formula; symmetry; case; functional; remark; ΔE_sub [eV]
Ca6PdSb2; P-62m; P on the Sb site (P_{Sb}), 1 in 6; DFT (PBEsol); -; 0.1
ZrPt7Ge2; Fmmm; Cu on the Pt site (Cu_{Pt}) (10-fold site), 1 in 21; DFT (PBEsol); -; 0.8
Ag2CdSiS2Se2; C2; Zn substituting for Ag, 1 in 8; optB88-vdW; doubtful: it includes the strain energy of another functional's geometry; 0.0
Zn2In2S5; R3m; Cd on the Zn site (Cd_{Zn}) (site 1 of 2), 1 in 8; PET-OMat-S+D3(BJ) (machine-learned potential); -; 0.4
ferroelectric lithium niobate; -; Pt on the Li site (Pt_{Li}), 1 in 14; r2SCAN+rVV10; -; 7.3
YTaN2; R-3m; La on the Y site (La_{Y}), 1 in 7; r2SCAN meta-GGA; -; 1.2
Ge6Si5C3; Cm; N on the C site (N_{C}) (next to 4 Ge), 1 in 6; BEEF-vdW; doubtful: it includes the strain energy of another functional's geometry; -0.1
TlSe-type InGaTe2; I4/mcm; Cd substituting for Ga, 1 in 8; optB86b-vdW; doubtful: it includes the strain energy of another functional's geometry; 0.1
YB6 (yttrium hexaboride); Pm-3m; Cd on the Y site (Cd_{Y}), 1 in 8; r2SCAN+SOC; -; 4.7
Mg3CuAl3Ge2; P31m; Sb on the Ge site (Sb_{Ge}), 1 in 6; optB86b-vdW; doubtful: it includes the strain energy of another functional's geometry; 0.3
HfTa2Nb3C6; P3m1; P on the C site (P_{C}) (site 5 of 6), 1 in 24; MACE-MPA-0 (machine-learned potential); -; 0.9
Na2CdSnCl6; R3; S on the Cl site (S_{Cl}) (site 1 of 2), 1 in 24; r2SCAN meta-GGA; -; 2.2